Calculated properties

compound  symmetry  method  result
Hf₄NiCuAs₂  Pm  DFT (r2SCAN)  electrons per atom (filled shells, Hf 5d) 3.2; band centre from the Fermi level (filled shells, Hf 5d) -2.35 eV; electrons per atom (filled shells, Ni 3d) 8.7; band centre from the Fermi level (filled shells, Ni 3d) -2.43 eV; electrons per atom (filled shells, Cu 3d) 9.6; band centre from the Fermi level (filled shells, Cu 3d) -3.89 eV
CaLaTe₂  R-3m  r2SCAN+rVV10  wavelength (dip in reflectance) 580 nm; reflectance (dip in reflectance) 13 %